{"compound": "reaction HF + SiF3(NHSiF3) → SiF4 + SiF3(NH2) in aqueous solution", "system": "1 mol dm⁻³ in pure water, undissociated forms, no explicit solvent", "method": "ωB97M-V/C-PCM//B3LYP-D4", "remark": "checked against only a few measurements", "Gibbs free energy of reaction at 25 °C [kJ/mol]": -66.3}
{"compound": "reaction H3PO4 + GeH(OH)(SiH3)2 → H2O + P(O)(OH)2(OGeH(SiH3)2) in water", "system": "1 mol dm⁻³ in pure water, undissociated forms, no explicit solvent", "method": "ωB97M-V/C-PCM//B3LYP-D4", "remark": "checked against only a few measurements", "Gibbs free energy of reaction at 25 °C [kJ/mol]": -13.9}
{"compound": "reaction CH3C(O)OOH + SiH2(NH2)(SiH3) → CH3COOH + SiH2(NH2)(OSiH3) in aqueous solution", "system": "1 mol dm⁻³ in pure water, undissociated forms, no explicit solvent", "method": "ωB97M-V/SMD//B3LYP-D4", "remark": "checked against only a few measurements", "Gibbs free energy of reaction at 25 °C [kJ/mol]": -538.1, "ΔE_elec of reaction [kJ/mol]": -546.1}
{"compound": "reaction S(O)2(OH)(OOH) + GeH(OH)(SiH3)2 → H2SO4 + GeH(OH)(SiH3)(OSiH3) in aqueous solution", "system": "1 mol dm⁻³ in pure water, undissociated forms, no explicit solvent", "method": "r2SCAN-D4/SMD//B3LYP-D4", "remark": "checked against only a few measurements", "Gibbs free energy of reaction at 25 °C [kJ/mol]": -452.0}